Calculated properties

[DFT (r2SCAN)] β-Si3N4, aluminum-for-silicon substitution, charge -1, Cs symmetry: mean Al–N distance (defect Al to 4 N neighbours) = 1.829 Å, net spin magnetic moment = 0 Bohr magnetons